Calculated properties

compound; symmetry; functional; result
Mg2SiO3(OH)2; P31m; r2SCAN+rVV10; total magnetic moment per atom 0.00 μB/atom
GdIn₃O₆; Ibca; DFT-r2SCAN; theoretical bandgap energy 1.93 eV
Hf2Ga2N; P-1; DFT-r2SCAN; atomic volume 15.7 A^3/atom
ZrFe₄Be₈; I4/mmm; DFT-r2SCAN; formation energy per atom -0.19 eV per atom